C22H15I2O6P [P1]
functional: SevenNet-0+D3(BJ) (machine-learned potential)
bulk modulus B: 13 GPa

EuMg5 [C2/m]
functional: DFT-PBEsol
spin polarisation near the Fermi level: 37.60 %
largest atomic spin magnetic moment: 7.004 μ_B
energy relative to the P6/mmm phase: 28.49 meV atom⁻¹

Nb5CrMn4 [P4/mmm], -3% biaxial strain parallel to (001)
functional: DFT-PBEsol
net spin moment: 0.00 Bohr magnetons per atom

Ba3RhC3N3 [P63/m], at 8 GPa
functional: ωB97X
calculated smallest valence-to-conduction band gap at the same k-point: 6.084 eV